intermetallic Li<sub>6</sub>AuSn (R-3m) by r²SCAN => computed band-gap energy 0.0 eV
SrPd2SiAs (I4mm) by r²SCAN => strontium electric field gradient (V<sub>zz</sub>) -0.59 ×10²¹ V/m², Sr quadrupolar asymmetry parameter η<sub>Q</sub> 0.00, magnitude of e²qQ/h at the Sr site 4.36 MHz, max. NQR freq. (Sr) 0.726 MHz, silicon electric field gradient (V<sub>zz</sub>) 2.39 ×10²¹ V/m², Si quadrupolar asymmetry parameter η<sub>Q</sub> 0.00
potassium sodium chromium oxide K<sub>2</sub>NaCrO<sub>4</sub> (I-4) by r²SCAN + SOC => E<sub>MCA</sub> 0.041 meV per magnetic atom
TlPuGeO<sub>5</sub> (P-1) by r²SCAN => V/N 15 Å³/atom